Computed values

At the PET-OMat-S (machine-learned potential) level, a neutral gold vacancy (V_{Au}) in AuBa2 (space group I4/mcm) (Ba-rich environment, 24 atoms per supercell) shows an E_form of 0.12 eV.

At the HSE06 level, aluminum incorporated on the tin sublattice (Al_{Sn}) (4-fold site) in Sn4AgPt2 (space group R-3m) (1-in-16 replacement) shows a DOS within ~0.4 eV of EF of 0.295 states/eV per atom.

At the PBEsol level, palladium incorporated on the rhodium sublattice (Pd_{Rh}) (site 3 of 3) in Rh5Mo4W (space group P4/mmm) (dopant: Pd, 20%) shows a DOS within ~0.4 eV of EF of 0.683 states/eV per atom.

At the r2SCAN level, antimony incorporated on the bismuth sublattice (Sb_{Bi}) in MnBi2Pd3O8 (space group P-1) (1-in-4 replacement) shows a substitutional energy of 0.24 eV.

According to LDA, BiCs2F6 (111) (space group Fm-3m) (16.1 Å thin film) has a work function Φ of 5.97 eV.

At the r2SCAN level, NbWB (space group P21/m) shows a DOS within ~0.4 eV of EF of 0.285 states/eV per atom.

At the v2-sregTM level, Bi2Hg (11-20) (space group P-3m1) (9.0 Å thin film) shows a valence band maximum below the vacuum level of 4.30 eV.

According to HSE06+D3(BJ), a neutral sulfur antisite on the platinum site (S_{Pt}) (next to 6 S) in Pt2HfS3Se3 (space group P3m1) (36-atom cell, chemical potentials of the pure elements) (remark: doubtful: it includes the strain energy of another functional's geometry) has an E_form of 3.28 eV.